With DFT-LDA, we obtain for Sn4Cu4Au3Pd (I4mm) (remark: doubtful: it includes the strain energy of another functional's geometry) an enthalpy of formation of -0.13 eV per atom.
With optB86b-vdW, we obtain for substitutional Ru on the In site (RuIn) in L12 InNi3 (doped with 12.5% ruthenium) a density of states N(E) averaged over approximately EF ± 0.4 eV of 1.176 states/eV per atom, a M_tot per cell of 0.012 μB and a largest atomic spin magnetic moment of 0.001 μB.
Calculations on a (100) film of TaWAu (about 8 Å thick) with DFT (PBEsol) yield a workfunction of 4.35 eV.
With HISS, we obtain for the (10-11) surface of MgBe2N2 (P-3m1) (13.6 Å film) a valence band maximum below the vacuum level of 4.97 eV.
With PBEsol+DMFT, we obtain for delafossite PdCoO2 (R-3m) a largest persistent d-electron local moment in the paramagnet of 0.088 μB and a largest unscreened (instantaneous) d-shell local moment of 1.030 μB.
Calculations on neutral Rh on the Ru site (RhRu) (site 11 of 11) in RhRu15 (Amm2) (supercell of 48 atoms, under ruthenium-rich conditions) with HSE06 hybrid DFT (remark: doubtful: it includes the strain energy of another functional's geometry) yield a defect formation enthalpy ΔHf of -0.06 eV.
With HSE06 hybrid DFT, we obtain for Ti substituting for Sc (site 1 of 2) in Sc2GaAl3N6 (P4mm) (1 in 8) (remark: doubtful: it includes the strain energy of another functional's geometry) an energy of substitution of 0.63 eV.
Calculations on ZrCo2Si2 (I4/mmm) with rev-vdW-DF2 yield a density of states N(E) averaged over approximately EF ± 0.4 eV of 0.586 states/eV per atom.